First-principles data

Calculations on AlWSeS3 (space group Amm2) with SOGGA (remark: doubtful: the cells may differ in a second way, such as a distortion that only some of them made, so their differences needn't come from the stated change) yield a density of states within about 0.4 eV of the Fermi level of 0.382 states/eV per atom. Calculations on Al6N3PAs2 (space group P31m) with DFT-PBEsol yield a density of states within about 0.4 eV of the Fermi level of 0.092 states/eV per atom, a shear modulus (Hill average) of 47.81 GPa, a Young's modulus (Hill average) of 125.0 GPa, an elastic constant C11 of 164.4 GPa, an elastic constant C12 of 79.94 GPa and an elastic constant C13 of 64.95 GPa. Calculations on NiAl2Cu3O6 (space group C2/m) with hybrid DFT (HSE06) yield a density of states within about 0.4 eV of the Fermi level of 0.075 states/eV per atom, a spin polarisation near the Fermi level of 100 %, a largest spin moment on one atom of 1.703 μB and an energy of mixing from CuNiO2 and CuAlO2 in the R-3m structure of -22.53 meV/atom. With AM05+U, we obtain for Mo3WSe12 (space group P-1) a density of states within about 0.4 eV of the Fermi level of 0.423 states/eV per atom.